{"formula": "initially bare W(110), then modified (added O: 1.2 per nm²)", "case": "recoil ejection of W from the surface, kick along the outward normal to the W atom, which has 10 W-W and 1 W-O bonds to the surface and lies 1.16 Å below the highest atom, 0.85 nm² cell at 0 K, one trajectory after a recoil of 11.45 eV", "xc": "r²SCAN molecular dynamics", "pull-back force on W at 159.25 fs [eV/Å]": 1.16, "pull-back force on W at 207.25 fs [eV/Å]": 0.49, "pull-back force on W at 261.25 fs [eV/Å]": 0.22}